Compound	Space group	Case	experimental value	Theory	Remark	Result
In6Se5S	Cm	sheet, 2 layers	-	PBE+D3(BJ)	-	average nearest-neighbor distance 2.630 Å; height difference Δz between the highest and lowest atoms 13.71 Å; average layer-to-layer distance 8.292 Å
CoAl6	C2/m	(100) surface, 4.3 Å film	-	EAM (force field)	-	surface energy σ 1.62 J m⁻²
NaBH$_4$	P4$_2$/nmc	neutral vacancy on the Na sublattice, vs. pure elements, 24 atoms/cell	-	DFT (LDA)	doubtful: it includes the strain energy of another functional's geometry	formation energy 4.56 eV
RuRhAl2	P4/mmm	(110) surface, 4.2 Å film	-	DFT (r2SCAN)	-	mean density of states in a window of roughly ±0.2 eV centred on E$_F$ 0.819 states/eV per atom
InGaAlN3	P3m1	neutral Ga vacancy (site 1 of 2), 36-atom cell	-	DFT (PBEsol)	doubtful: the moment doesn't fit the electron count, so bands are partly filled on this k-mesh	net spin magnetic moment per cell 2.169 μB; highest spin moment of any atom 0.386 μB
Ga$_3$N$_2$As	Imm2	(100) slab, 5.1 Å thin film	-	DFT (PBEsol)	-	ionization potential (IP) 5.25 eV
MoWTaP$_3$	Cm	C on the P site (next to 1 Mo, 3 Ta and 2 W), 16.7% C substitution	-	DFT (PBE)	-	mean density of states in a window of roughly ±0.4 eV centred on E$_F$ 0.375 states/eV per atom
YLuAsBi	R3m	(11$\bar{2}$0) slab, 4.2 Å thin film	-	DFT (PBE)	-	ionization potential (IP) 4.35 eV
quartz (SiO$_2$)	P3$_1$21	(0001) slab, 9.1 Å thin film	SiO2 (amorphous): ionisation energy 9.4 eV	HSE06+D3(BJ)	-	ionization potential (IP) 9.59 eV
FeCo	-	film with its surfaces parallel to the (010) planes, around 8 Å thick, {110} surface in the parent cubic setting, substitutional Mn on the outermost Fe sites	-	DFT (PBE)	-	vacuum work function 4.58 eV
TiGe$_2$O$_6$	C2	(001) slab, 17.3 Å thin film	-	DFT (PBEsol)	-	average nearest-neighbor distance 1.748 Å; height difference between the highest and lowest nuclei in the film 15.03 Å; minimum distance between any two atoms 1.723 Å
InPdLi$_2$	F$\bar{4}$3m	-	-	DFT (LDA)	-	theoretical band gap 0.00 eV